With PET-OMAD-S (machine-learned potential), we obtain for InGa6As5Sb2 in Imm2, #44 (+1% (001) biaxial strain) a volume of 25.3 Å³ per atom. With r2SCAN meta-GGA, we obtain for WMo3 in Immm a volume of 15.7 Å³ per atom. Calculations on PtNiCuAl3 in P3m1, #156 with vdW-DF-C09 yield a volume of 13.2 Å³ per atom. Calculations on Ta2Si in P-3m1 with MS-PBEl yield a volume of 17.3 Å³ per atom. With SevenNet-0 (machine-learned potential), we obtain for Mg2ZnBN3 in P63/mmc a volume of 12.4 Å³ per atom. With PET-MAD-S 1.6 (machine-learned potential), we obtain for Zr2AgGa in P4/mmm a volume of 19.1 Å³ per atom. Calculations on CoCu5 in Cmmm, #65 with DFT (PBEsol) yield a volume of 11.2 Å³ per atom. With WC, we obtain for Cs3TaO8 in I-42m, #121 a volume of 18.0 Å³ per atom.